Computed values

Formula	Space group	Case	experiment	Functional	Remark	Result
MoAu5	Cmmm	-	-	PBEsol	not the ground state	total magnetic moment per atom 0.30 μB per atom
C4H4I2HgN2	C2/c	-	-	HSE06+D3(BJ)	-	bulk modulus 9 GPa
Sc2AsSb	Imma	-	-	rMS-RPBEl	doubtful: it includes the strain energy of another functional's geometry	formation energy from the elements -1.16 eV atom⁻¹
FeAlGe	Pnma	-	-	PBEsol	-	bulk modulus 152 GPa
W5RuNi2	P-4m2	-	-	r2SCAN	-	atomic volume 14.3 Å3/atom
Sc2Ni9Ga	P4/mmm	-	-	PBEsol	without LO-TO splitting	highest-frequency Γ mode without LO–TO splitting 288 cm⁻¹
Hf2CAs	P63/mmc	-	-	PBEsol	-	formation energy from the elements -1.04 eV atom⁻¹
ScPb2TaO6	I4/m	at 6 GPa	-	HSE06	-	crystallographic density Dx 9.474 g/cm3; ⟨dNN⟩ 2.111 Å; smallest separation between any lead atom and another atom 2.604 Å
PtTl2F6	P-3m1	+3% uniaxial strain along [1-100], other dimensions held	-	r2SCANh	-	calculated direct band gap 3.635 eV; median energy of optical excitations 8.205 eV
LiF2H	R-3m	-	formation enthalpy -945.3 kJ/mol, or -2.449 eV/atom (298 K)	r2SCAN	-	formation energy from the elements -2.49 eV atom⁻¹
Sc3Pd2Ga4	P-6	-	-	r2SCAN	-	formation energy from the elements -0.84 eV atom⁻¹
Y2NbVO8	I-4m2	+1% biaxial strain in the (110) plane	-	r2SCAN	-	strain energy 1.434 meV per atom; average in-plane stress (tensile positive) 1.774 GPa
Sr2CoGa2O6	C2/m	-	-	PET-OMat-S (machine-learned potential)	without LO-TO splitting	highest-frequency Γ mode without LO–TO splitting 717 cm⁻¹
WTa5Ti2	P-4m2	-	-	LDA	-	calculated band-gap energy 0.00 eV
SnHfBr6	C2/m	-	-	DSH	-	calculated direct band gap 3.793 eV
Sc2CrAuC	Cmmm	spins up-up-down	-	WC	-	average DOS within approximately ±0.4 eV of the Fermi level 0.704 states/eV per atom; spin polarisation of the electronic states near the Fermi level -2.78 %; largest on-site spin moment 1.429 μ_B